Computed values

Q: What does HSE06-D3(BJ) on r2SCAN+rVV10 geometries give for a BP/MoSSe bilayer with BP on top and MoSSe ordered Se-Mo-S from the bottom, in AbA Ac stacking (atomic planes listed from the bottom, A/B/C for anions, layers strained to share one in-plane unit cell) (remark: not checked against measurements; sensitive to the layer spacing, which this method didn't relax)?
A: The ΔE relative to AbA Ba stacking is 40.32 meV per unit cell.